MgZnO2 in Pna21 by r2SCAN, of the electrons alone, at long wavelengths => refractive index (RI) 1.839, Δn 0.022
Pt3Al5Si in Imm2, no. 44 by DFT (r2SCAN) => formation enthalpy -0.91 eV/atom